Calculated properties

Q: What does HSE06 give for the aluminum–scandium complex (Al_Si–Sc_Si) in 4H-CSi in P63mc (4H polytype, charge -1, spin 1/2, on the hexagonal site of Si and the quasi-cubic site of Si, about Cs symmetry, nucleus: C with 2 Si at 1.83 Å, 1 Al at 1.99 Å and 1 Sc at 2.14 Å, with the most spin)?
A: The ¹³C hyperfine tensor eigenvalue with the smallest absolute value is -0.62 MHz, the intermediate-magnitude principal value of the ¹³C hyperfine tensor is -1.35 MHz, the ¹³C hyperfine principal value A_zz (largest in magnitude) is 168 MHz and the core-polarization contribution to the ¹³C isotropic hyperfine coupling constant is -64.7 MHz.